Simulation summary

Formula; Space group; Case; Functional; Remark; Density of states within about 0.4 eV of the Fermi level [states/eV per atom]
delafossite PtCoO2; -; -; GGA-PBEsol; doubtful; 0.275
cubic SiP2; -; -; r²SCAN; -; 0.102
CoNiSi4; R-3m; Pt substituting for Ni, 1 in 4; optB88-vdW; -; 0.204
WAlBi intermetallic; I4mm; -; AM05; -; 0.344
lanthanum yttrium selenide (LaY3Se4); Pm-3m; Lu_La, 1 in every 4 substituted; DFT-LDA; -; 0.516
PtCuAl4 intermetallic; P4/mmm; -; GGA-PBEsol; -; 0.347
indium gallium telluride (InGaTe2); R-3m; -; r²SCAN; -; 0.411
rhombohedral Sb; R-3m; neutral O_i, 32-site supercell; GGA-PBE; -; 0.234